| Formula | Case | Method | Remark | Result |
|---|---|---|---|---|
| amorphous multicomponent oxide with In, Ga and Zn cations in a mole ratio of 1:3:2 | O atom (bonded to 1 In, 2 Ga and 1 Zn at 1.87 to 2.39 Å), pristine, quenched model 7 | HSE06 on r²SCAN geometries | such values missed their lab check; a learned potential made the glass | ¹⁷O quadrupole coupling constant (C_Q) 3.00 MHz |
| amorphous In2O3 | O atom (bonded to 4 In; 3.98 Å from the defect) at an O vacancy (charge +2; the missing O was bonded to 3 In; nearest metals In at 2.5 Å, In at 2.7 Å, In at 2.8 Å, In at 2.9 Å and In at 3.6 Å) | HSE06 on r²SCAN geometries | such values missed their lab check; a learned potential made the glass | ¹⁷O quadrupole coupling constant (C_Q) 2.03 MHz |
| amorphous multicomponent oxide with In, Ga and Zn cations in a mole ratio of 1:1:4 | O atom (bonded to 3 In and 1 Zn; 2.80 Å from the defect) at interstitial H (charge +1; as a hydroxyl; nearest metals Ga at 2.5 Å, Zn at 2.5 Å, Zn at 2.6 Å, Zn at 2.7 Å and In at 2.8 Å) | LAK on r²SCAN geometries | such values missed their lab check; a learned potential made the glass | ¹⁷O quadrupole coupling constant (C_Q) -2.33 MHz |
| amorphous multicomponent oxide with In, Ga and Zn cations in a mole ratio of 3:1:2 | O atom (bonded to 2 In and 2 Zn at 1.98 to 2.43 Å), pristine, quenched model 6 | LAK on r²SCAN geometries | such values missed their lab check; a learned potential made the glass | ¹⁷O quadrupole coupling constant (C_Q) 3.70 MHz |
| amorphous In-Ga-Zn oxide (In:Ga:Zn = 5:1:3) | O atom (bonded to 3 In; 3.06 Å from the defect) at interstitial H (charge +1; as a hydroxyl; nearest metals In at 2.5 Å, In at 2.7 Å, Zn at 2.8 Å, In at 2.9 Å and In at 3.0 Å) | LAK on r²SCAN geometries | such values missed their lab check; a learned potential made the glass | ¹⁷O quadrupole coupling constant (C_Q) 4.46 MHz |
| amorphous InGaZnO4 of low density (5.53 g/cm³) | O atom (neighbours Zn at 2.00 Å (which has 4 O), Zn at 2.15 Å (3 O), In at 2.15 Å (5 O), In at 2.25 Å (5 O); 2.05 Å from the defect) at an O vacancy holding one H (charge -1; as H on metal; the missing O was bonded to 2 In and 1 Zn; nearest metals In at 2.0 Å, In at 2.1 Å, Zn at 2.7 Å, Zn at 3.5 Å and In at 3.6 Å) | LAK on r²SCAN geometries | such values missed their lab check; a learned potential made the glass; it may ionize in a larger cell; metals trap two of the electrons, and in HSE06 such forms are almost never as stable as charge +1 | ¹⁷O quadrupole coupling constant (C_Q) -2.75 MHz; quadrupolar asymmetry parameter η_Q 0.29 |
| amorphous multicomponent oxide with In, Ga and Zn cations in a mole ratio of 4:1:1 | O atom (bonded to 2 In and 1 Ga at 1.85 to 2.14 Å), pristine, quenched model 2 | LAK on r²SCAN geometries | such values missed their lab check; a learned potential made the glass | ¹⁷O quadrupole coupling constant (C_Q) 4.43 MHz |
| amorphous multicomponent oxide with In, Ga and Zn cations in a mole ratio of 2:1:1 | O atom (bonded to 1 In, 1 Ga and 1 Zn; to 2 In, 1 Ga and 1 Zn without the defect; 1.93 Å from the defect) at an O vacancy holding two H (charge +2; as one H on metal and a hydroxyl; the missing O was bonded to 2 In and 2 Zn; nearest metals Zn at 1.9 Å, In at 2.2 Å, In at 2.2 Å, Zn at 2.6 Å and Zn at 3.5 Å) | HSE06 on r²SCAN geometries | such values missed their lab check; a learned potential made the glass; the sign means little, as η is near 1 | ¹⁷O quadrupole coupling constant (C_Q) -3.61 MHz |
| amorphous multicomponent oxide with In, Ga and Zn cations in a mole ratio of 1:1:2 | O atom (bonded to 2 In and 2 Zn; 3.05 Å from the defect) (the higher in coupling of 2 such) at an O vacancy (charge 0; the missing O was bonded to 1 In, 1 Ga and 2 Zn; nearest metals In at 1.5 Å, Zn at 2.2 Å, Zn at 2.3 Å, Ga at 2.7 Å and Zn at 3.5 Å) | HSE06 on r²SCAN geometries | such values missed their lab check; a learned potential made the glass | ¹⁷O quadrupole coupling constant (C_Q) 2.07 MHz |
| amorphous indium zinc oxide with an atomic In:Zn ratio of 5:1 | O atom (bonded to 3 In and 1 Zn; 2.74 Å from the defect) at an O vacancy (charge +2; the missing O was bonded to 3 In and 1 Zn; nearest metals Zn at 2.5 Å, In at 2.6 Å, In at 2.7 Å, In at 2.7 Å and In at 3.0 Å) | HSE06 on r²SCAN geometries | such values missed their lab check; a learned potential made the glass | ¹⁷O quadrupole coupling constant (C_Q) 4.11 MHz |
| amorphous indium gallium oxide with an atomic In:Ga ratio of 2:1 | O atom (bonded to 5 In at 2.23 to 2.39 Å), pristine, quenched model 2 | r²SCAN with semicore states | such values missed their lab check; a learned potential made the glass | ¹⁷O quadrupole coupling constant (C_Q) -2.27 MHz |
| amorphous multicomponent oxide with In, Ga and Zn cations in a mole ratio of 2:3:1 | O atom (bonded to 3 Ga; 3.90 Å from the defect) at an O vacancy (charge +2; the missing O was bonded to 1 In and 2 Ga; nearest metals In at 2.2 Å, Ga at 2.2 Å, Ga at 2.3 Å, In at 3.4 Å and Zn at 3.4 Å) | HSE06 on r²SCAN geometries | such values missed their lab check; a learned potential made the glass | ¹⁷O quadrupole coupling constant (C_Q) 5.61 MHz |